DFT results

Q: What does r²SCAN give for an H atom (neighbours Ga at 1.63 Å (which has 3 O), Zn at 1.92 Å (3 O); nearest O at 2.65 and 2.71 Å) at an O vacancy holding one H (charge 0; as H on metal; the missing O was bonded to 2 Ga and 1 Zn; nearest metals Zn at 1.9 Å, Ga at 2.0 Å, Ga at 2.5 Å, Ga at 2.7 Å and Ga at 3.2 Å) in amorphous Ga-Zn oxide (Ga:Zn = 2:1) (remark: a learned potential made the glass; this form is never the stable one in HSE06)?
A: The net s spin on the atom (in its PAW sphere) is 0.006 electrons.

Task: estimate the r²SCAN result for an In atom (neighbours O at 2.09, 2.14, 2.20, 2.24, 2.27 and 2.58 Å; nearest metal Ga at 3.14 Å; 4.97 Å from the defect) at an O vacancy holding one H (charge 0; as H on metal; the missing O was bonded to 1 In, 1 Ga and 1 Zn; nearest metals Ga at 2.0 Å, In at 2.0 Å, Zn at 2.1 Å, Zn at 2.8 Å and Ga at 3.0 Å) in InGaZnO$_{4}$ (amorphous, quench rate = 3 K/ps) (remark: a learned potential made the glass; it may ionize in a larger cell; this form is never the stable one in HSE06).
Answer: net s spin on the atom (in its PAW sphere) 0.005 electrons, net p spin on the atom (in its PAW sphere) 0.000 electrons and net d spin on the atom (in its PAW sphere) 0.000 electrons

Q: What does r²SCAN give for a Ga atom (neighbours O at 1.82, 1.87 and 1.91 Å; nearest metal Zn at 2.61 Å; 3.89 Å from the defect) with the most spin in its sphere at an O vacancy holding one H (charge 0; as H on metal; the missing O was bonded to 1 In, 1 Ga and 2 Zn; nearest metals Zn at 1.7 Å, Zn at 1.9 Å, Ga at 2.2 Å, In at 2.4 Å and Ga at 3.5 Å) in a-In–Ga–Zn–O with cation ratio In:Ga:Zn = 1:4:1 (remark: a learned potential made the glass; this form is never the stable one in HSE06)?
A: The net s spin on the atom (in its PAW sphere) is 0.088 electrons, the net p spin on the atom (in its PAW sphere) is 0.096 electrons and the net d spin on the atom (in its PAW sphere) is 0.017 electrons.

Q: What does HSE06 on r²SCAN geometries give for an O atom (neighbours In at 2.11 Å (which has 4 O), In at 2.17 Å (5 O), In at 2.21 Å (6 O), In at 2.53 Å (4 O); 3.21 Å from the defect) at an O vacancy (charge +1; the missing O was bonded to 3 In and 1 Zn; nearest metals In at 2.1 Å, In at 2.5 Å, Zn at 2.6 Å, In at 2.9 Å and Zn at 3.4 Å) in amorphous indium-zinc oxide (1:1 In:Zn) (remark: a learned potential made the glass; it may ionize in a larger cell; this form is never the stable one in HSE06)?
A: The net s spin on the atom (in its PAW sphere) is 0.012 electrons and the net p spin on the atom (in its PAW sphere) is 0.054 electrons.

Task: estimate the LAK on r²SCAN geometries result for an In atom (neighbours O at 2.13, 2.13, 2.16, 2.17 and 2.21 Å; nearest metal Zn at 2.95 Å; 6.56 Å from the defect) at an O vacancy holding one H (charge 0; as H on metal; the missing O was bonded to 1 In and 2 Zn; nearest metals Zn at 1.8 Å, Zn at 2.2 Å, Zn at 2.8 Å, In at 3.0 Å and Zn at 3.3 Å) in a-In–Ga–Zn–O with cation ratio In:Ga:Zn = 1:1:2 (remark: a learned potential made the glass; it may ionize in a larger cell; this form is never the stable one in HSE06).
Answer: net s spin on the atom (in its PAW sphere) 0.004 electrons, net p spin on the atom (in its PAW sphere) 0.000 electrons and net d spin on the atom (in its PAW sphere) 0.000 electrons

Task: estimate the HSE06 on r²SCAN geometries result for an In atom (neighbours O at 2.12, 2.12, 2.13, 2.21 and 2.21 Å; nearest metal In at 3.15 Å; 2.12 Å from the defect) at an O vacancy (charge +1; the missing O was bonded to 2 In and 1 Ga; nearest metals In at 1.8 Å, In at 2.1 Å, Ga at 2.6 Å, Ga at 3.2 Å and Ga at 3.4 Å) in amorphous indium-gallium oxide (2:1 In:Ga) (remark: a learned potential made the glass; this form is never the stable one in HSE06).
Answer: net s spin on the atom (in its PAW sphere) 0.017 electrons, net p spin on the atom (in its PAW sphere) 0.023 electrons and net d spin on the atom (in its PAW sphere) 0.011 electrons

Q: What does HSE06 on r²SCAN geometries give for a Zn atom (neighbours O at 1.95, 1.95 and 2.14 Å; nearest metal In at 2.77 Å; 1.69 Å from the defect) with the most spin in its sphere at an O vacancy (charge +1; the missing O was bonded to 1 In, 1 Ga and 1 Zn; nearest metals Zn at 1.7 Å, Ga at 2.0 Å, In at 2.2 Å, Ga at 2.8 Å and Zn at 3.5 Å) in a-In–Ga–Zn–O with cation ratio In:Ga:Zn = 2:1:1 (remark: a learned potential made the glass; it may ionize in a larger cell; this form is never the stable one in HSE06)?
A: The net s spin on the atom (in its PAW sphere) is 0.107 electrons, the net p spin on the atom (in its PAW sphere) is 0.074 electrons and the net d spin on the atom (in its PAW sphere) is -0.006 electrons.

Q: What does LAK on r²SCAN geometries give for an O atom (neighbours Zn at 1.88 Å (which has 4 O), Zn at 2.04 Å (4 O), In at 2.24 Å (6 O), In at 2.25 Å (5 O); 2.37 Å from the defect) at interstitial H (charge 0; as H on metal; nearest metals Zn at 1.8 Å, Zn at 2.0 Å, In at 2.3 Å, In at 3.0 Å and Zn at 3.1 Å) in amorphous indium-zinc oxide (1:3 In:Zn) (remark: a learned potential made the glass; the structure isn't a minimum in HSE06; this form is never the stable one in HSE06)?
A: The net s spin on the atom (in its PAW sphere) is 0.004 electrons and the net p spin on the atom (in its PAW sphere) is 0.072 electrons.

Q: What does r²SCAN give for an O atom (neighbours Ga at 1.83 Å (which has 3 O), In at 2.16 Å (5 O), In at 2.21 Å (6 O); 2.78 Å from the defect) at an O vacancy (charge +1; the missing O was bonded to 1 In, 1 Ga and 1 Zn; nearest metals Ga at 1.9 Å, In at 2.1 Å, Zn at 2.1 Å, Zn at 3.4 Å and Ga at 3.5 Å) in a-In–Ga–Zn–O with cation ratio In:Ga:Zn = 1:2:1 (remark: a learned potential made the glass; this form is never the stable one in HSE06)?
A: The net s spin on the atom (in its PAW sphere) is 0.007 electrons and the net p spin on the atom (in its PAW sphere) is 0.093 electrons.

Task: estimate the HSE06 on r²SCAN geometries result for an In atom (neighbours O at 2.03, 2.15, 2.16, 2.16 and 2.30 Å; nearest metal Ga at 3.08 Å; 6.15 Å from the defect) at an O vacancy (charge +1; the missing O was bonded to 3 In and 1 Zn; nearest metals In at 2.3 Å, In at 2.4 Å, Zn at 2.5 Å, In at 2.8 Å and Ga at 3.0 Å) in a-In–Ga–Zn–O with cation ratio In:Ga:Zn = 2:1:3 (remark: a learned potential made the glass; this form is never the stable one in HSE06).
Answer: net s spin on the atom (in its PAW sphere) 0.001 electrons, net p spin on the atom (in its PAW sphere) -0.001 electrons and net d spin on the atom (in its PAW sphere) 0.001 electrons

Task: estimate the HSE06 on r²SCAN geometries result for an O atom (neighbours Ga at 1.90 Å (which has 4 O), Ga at 1.91 Å (3 O), Zn at 2.04 Å (4 O), Zn at 2.30 Å (5 O); 2.41 Å from the defect) at an O vacancy (charge +1; the missing O was bonded to 2 Ga and 1 Zn; nearest metals Ga at 1.6 Å, Zn at 2.6 Å, Ga at 2.7 Å, Ga at 3.1 Å and Zn at 3.2 Å) in amorphous gallium-zinc oxide (1:1 Ga:Zn) (remark: a learned potential made the glass; this form is never the stable one in HSE06).
Answer: net s spin on the atom (in its PAW sphere) 0.011 electrons and net p spin on the atom (in its PAW sphere) 0.049 electrons

Q: What does HSE06 on r²SCAN geometries give for an H atom (neighbours Zn at 1.66 Å (which has 4 O), Ga at 1.92 Å (4 O); nearest O at 2.10 and 2.51 Å) with the most spin in its sphere at interstitial H (charge 0; as H on metal; nearest metals Zn at 1.7 Å, Ga at 1.9 Å, In at 2.9 Å, Ga at 3.1 Å and In at 3.1 Å) in a-In–Ga–Zn–O with cation ratio In:Ga:Zn = 2:2:1 (remark: a learned potential made the glass; the structure isn't a minimum in HSE06; this form is never the stable one in HSE06)?
A: The net s spin on the atom (in its PAW sphere) is 0.198 electrons.

Task: estimate the r²SCAN result for an In atom (neighbours O at 2.08, 2.08, 2.14, 2.31 and 2.31 Å; nearest metal Zn at 3.17 Å; 4.2 Å from the defect) at an O vacancy (charge +1; the missing O was bonded to 2 In and 2 Zn; nearest metals In at 1.9 Å, In at 2.3 Å, Zn at 2.3 Å, Zn at 2.4 Å and Zn at 3.4 Å) in a-In–Ga–Zn–O with cation ratio In:Ga:Zn = 1:3:2 (remark: a learned potential made the glass; this form is never the stable one in HSE06).
Answer: net s spin on the atom (in its PAW sphere) 0.014 electrons, net p spin on the atom (in its PAW sphere) 0.005 electrons and net d spin on the atom (in its PAW sphere) 0.000 electrons

Q: What does HSE06 on r²SCAN geometries give for an In atom (neighbours O at 2.09, 2.09, 2.16 and 2.24 Å; H at 2.23 Å; nearest metal Ga at 2.83 Å; 2.1 Å from the defect) at an O vacancy holding one H (charge 0; as H on metal; the missing O was bonded to 2 In, 1 Ga and 1 Zn; nearest metals In at 2.0 Å, In at 2.1 Å, In at 2.5 Å, Zn at 2.6 Å and Ga at 3.2 Å) in a-In–Ga–Zn–O with cation ratio In:Ga:Zn = 3:1:1 (remark: a learned potential made the glass; this form is never the stable one in HSE06)?
A: The net s spin on the atom (in its PAW sphere) is 0.051 electrons, the net p spin on the atom (in its PAW sphere) is 0.037 electrons and the net d spin on the atom (in its PAW sphere) is 0.010 electrons.

Q: What does LAK on r²SCAN geometries give for a Zn atom (neighbours O at 1.93, 1.97, 2.00 and 2.13 Å; nearest metal Zn at 3.00 Å; 4.0 Å from the defect) at interstitial H (charge 0; as H on metal; nearest metals Zn at 1.7 Å, In at 2.1 Å, In at 3.0 Å, In at 3.1 Å and In at 3.2 Å) in amorphous indium-zinc oxide (5:1 In:Zn) (remark: a learned potential made the glass; the structure isn't a minimum in HSE06; this form is never the stable one in HSE06)?
A: The net s spin on the atom (in its PAW sphere) is -0.002 electrons, the net p spin on the atom (in its PAW sphere) is 0.004 electrons and the net d spin on the atom (in its PAW sphere) is 0.018 electrons.

Q: What does HSE06 on r²SCAN geometries give for a Ga atom (neighbours O at 1.80, 1.86 and 1.89 Å; nearest metal Ga at 2.95 Å; 1.78 Å from the defect) with the most spin in its sphere at an O vacancy (charge +1; the missing O was bonded to 3 Ga; nearest metals Ga at 1.8 Å, Ga at 1.8 Å, Ga at 2.8 Å, Ga at 3.1 Å and Ga at 3.6 Å) in non-crystalline Ga$_{2}$O$_{3}$ (remark: a learned potential made the glass; this form is never the stable one in HSE06)?
A: The net s spin on the atom (in its PAW sphere) is 0.097 electrons, the net p spin on the atom (in its PAW sphere) is 0.106 electrons and the net d spin on the atom (in its PAW sphere) is 0.008 electrons.

Q: What does HSE06 on r²SCAN geometries give for a Ga atom (neighbours O at 1.81, 1.86, 1.86 and 1.90 Å; H at 2.18 Å; nearest metal Ga at 2.93 Å; 2.18 Å from the defect) at interstitial H (charge 0; as H on metal; nearest metals Ga at 2.2 Å, In at 2.8 Å, Ga at 2.8 Å, Ga at 3.0 Å and Ga at 3.1 Å) in amorphous indium-gallium oxide (1:5 In:Ga) (remark: a learned potential made the glass; the structure isn't a minimum in HSE06; this form is never the stable one in HSE06)?
A: The net s spin on the atom (in its PAW sphere) is -0.007 electrons, the net p spin on the atom (in its PAW sphere) is -0.002 electrons and the net d spin on the atom (in its PAW sphere) is 0.012 electrons.

Task: estimate the LAK on r²SCAN geometries result for an H atom (neighbours Zn at 1.68 Å (which has 3 O), Zn at 1.70 Å (3 O); nearest O at 2.22 and 2.37 Å; H at 2.27 Å) at an O vacancy holding two H (charge +1; as two H on metals; the missing O was bonded to 1 In and 3 Zn; nearest metals Zn at 1.8 Å, Zn at 1.9 Å, Zn at 2.1 Å, In at 2.6 Å and Ga at 3.2 Å) in amorphous In-Ga-Zn oxide (In:Ga:Zn = 1:1:4) (remark: a learned potential made the glass; this form is never the stable one in HSE06).
Answer: net s spin on the atom (in its PAW sphere) 0.140 electrons

Q: What does HSE06 on r²SCAN geometries give for an O atom (neighbours Zn at 2.03 Å (which has 5 O), In at 2.15 Å (6 O), Zn at 2.17 Å (5 O), In at 2.20 Å (5 O); 2.46 Å from the defect) at interstitial H (charge 0; as H on metal; nearest metals Zn at 2.2 Å, In at 2.5 Å, In at 2.6 Å, In at 2.9 Å and Zn at 3.0 Å) in amorphous In-Zn oxide (In:Zn = 1:2) (remark: a learned potential made the glass; the structure isn't a minimum in HSE06; this form is never the stable one in HSE06)?
A: The net s spin on the atom (in its PAW sphere) is 0.002 electrons and the net p spin on the atom (in its PAW sphere) is 0.068 electrons.

Q: What does r²SCAN give for an O atom (neighbours Zn at 1.92 Å (which has 3 O), Zn at 1.95 Å (4 O), Zn at 1.97 Å (4 O), Zn at 2.11 Å (4 O); 3.3 Å from the defect) at an O vacancy holding one H (charge 0; as H on metal; the missing O was bonded to 2 In and 1 Zn; nearest metals In at 2.3 Å, Zn at 2.5 Å, Zn at 2.6 Å, In at 2.7 Å and In at 2.8 Å) in amorphous indium-zinc oxide (1:5 In:Zn) (remark: a learned potential made the glass; the structure isn't a minimum in HSE06; this form is never the stable one in HSE06)?
A: The net s spin on the atom (in its PAW sphere) is 0.003 electrons and the net p spin on the atom (in its PAW sphere) is 0.049 electrons.

Q: What does LAK on r²SCAN geometries give for a Zn atom (neighbours O at 1.96, 1.96 and 2.01 Å; nearest metal Zn at 2.65 Å; 1.84 Å from the defect) with the most spin in its sphere at an O vacancy (charge +1; the missing O was bonded to 3 In and 1 Zn; nearest metals Zn at 1.8 Å, In at 2.1 Å, In at 2.2 Å, In at 2.8 Å and Zn at 3.0 Å) in a-In–Ga–Zn–O with cation ratio In:Ga:Zn = 5:1:3 (remark: a learned potential made the glass; it may ionize in a larger cell; this form is never the stable one in HSE06)?
A: The net s spin on the atom (in its PAW sphere) is 0.059 electrons, the net p spin on the atom (in its PAW sphere) is 0.046 electrons and the net d spin on the atom (in its PAW sphere) is 0.001 electrons.

Q: What does LAK on r²SCAN geometries give for a Ga atom (neighbours O at 1.81, 1.84, 1.88 and 1.89 Å; nearest metal In at 3.01 Å; 1.97 Å from the defect) at an O vacancy (charge +1; the missing O was bonded to 3 Ga; nearest metals Ga at 1.9 Å, Ga at 2.0 Å, Ga at 2.5 Å, In at 3.2 Å and Ga at 3.3 Å) in amorphous indium-gallium oxide (1:2 In:Ga) (remark: a learned potential made the glass; it may ionize in a larger cell; this form is never the stable one in HSE06)?
A: The net s spin on the atom (in its PAW sphere) is 0.005 electrons, the net p spin on the atom (in its PAW sphere) is 0.004 electrons and the net d spin on the atom (in its PAW sphere) is 0.004 electrons.

Q: What does LAK on r²SCAN geometries give for an In atom (neighbours O at 2.14, 2.16, 2.16, 2.17 and 2.27 Å; nearest metal Zn at 3.00 Å; 3.46 Å from the defect) at interstitial H (charge 0; as H on metal; nearest metals Zn at 1.8 Å, Zn at 1.8 Å, In at 2.1 Å, Zn at 2.9 Å and In at 3.5 Å) in a-In–Ga–Zn–O with cation ratio In:Ga:Zn = 5:1:6 (remark: a learned potential made the glass; the structure isn't a minimum in HSE06; this form is never the stable one in HSE06)?
A: The net s spin on the atom (in its PAW sphere) is -0.002 electrons, the net p spin on the atom (in its PAW sphere) is -0.002 electrons and the net d spin on the atom (in its PAW sphere) is 0.000 electrons.

Task: estimate the LAK on r²SCAN geometries result for an H atom (neighbours Ga at 1.68 Å (which has 4 O), In at 1.88 Å (4 O); nearest O at 2.43 and 2.44 Å) at an O vacancy holding one H (charge 0; as H on metal; the missing O was bonded to 2 In and 1 Ga; nearest metals In at 2.0 Å, In at 2.1 Å, In at 3.4 Å, In at 3.5 Å and In at 3.7 Å) in amorphous indium-gallium oxide (3:1 In:Ga) (remark: a learned potential made the glass; this form is never the stable one in HSE06).
Answer: net s spin on the atom (in its PAW sphere) 0.003 electrons

Task: estimate the r²SCAN result for a Ga atom (neighbours O at 1.79, 1.81, 1.86 and 1.92 Å; nearest metal Zn at 2.86 Å; 4.04 Å from the defect) at an O vacancy (charge +1; the missing O was bonded to 1 Ga and 3 Zn; nearest metals Ga at 1.8 Å, Zn at 1.9 Å, Zn at 2.1 Å, Zn at 2.6 Å and Zn at 3.3 Å) in amorphous In-Ga-Zn oxide (In:Ga:Zn = 1:3:6) (remark: a learned potential made the glass; this form is never the stable one in HSE06).
Answer: net s spin on the atom (in its PAW sphere) 0.001 electrons, net p spin on the atom (in its PAW sphere) 0.001 electrons and net d spin on the atom (in its PAW sphere) 0.001 electrons

Task: estimate the r²SCAN result for an O atom (neighbours Ga at 1.88 Å (which has 4 O), Ga at 1.92 Å (3 O), Ga at 1.92 Å (5 O); 2.74 Å from the defect) at an O vacancy (charge +1; the missing O was bonded to 2 Ga and 1 Zn; nearest metals Ga at 1.6 Å, Zn at 2.0 Å, Ga at 2.5 Å, Ga at 2.8 Å and Ga at 3.2 Å) in amorphous gallium-zinc oxide (5:1 Ga:Zn) (remark: a learned potential made the glass; this form is never the stable one in HSE06).
Answer: net s spin on the atom (in its PAW sphere) 0.008 electrons and net p spin on the atom (in its PAW sphere) 0.051 electrons

Q: What does HSE06 on r²SCAN geometries give for an H atom (neighbours Zn at 1.82 Å (which has 2 O), Zn at 1.83 Å (3 O), Zn at 1.86 Å (3 O); nearest O at 2.83 and 2.91 Å) at an O vacancy holding one H (charge 0; as H on metal; the missing O was bonded to 4 Zn; nearest metals Zn at 1.8 Å, Zn at 1.8 Å, Zn at 2.2 Å, Zn at 2.7 Å and Zn at 3.3 Å) in amorphous gallium-zinc oxide (1:5 Ga:Zn) (remark: a learned potential made the glass; it may ionize in a larger cell; this form is never the stable one in HSE06)?
A: The net s spin on the atom (in its PAW sphere) is 0.003 electrons.

Q: What does r²SCAN give for an In atom (neighbours O at 2.05, 2.12, 2.14, 2.18 and 2.53 Å; nearest metal Zn at 3.13 Å; 2.11 Å from the defect) at an O vacancy (charge +1; the missing O was bonded to 1 In, 1 Ga and 1 Zn; nearest metals Ga at 1.7 Å, Zn at 1.9 Å, In at 2.1 Å, In at 3.2 Å and Ga at 3.3 Å) in a-In–Ga–Zn–O with cation ratio In:Ga:Zn = 4:2:3 (remark: a learned potential made the glass; this form is never the stable one in HSE06)?
A: The net s spin on the atom (in its PAW sphere) is 0.001 electrons, the net p spin on the atom (in its PAW sphere) is 0.005 electrons and the net d spin on the atom (in its PAW sphere) is 0.008 electrons.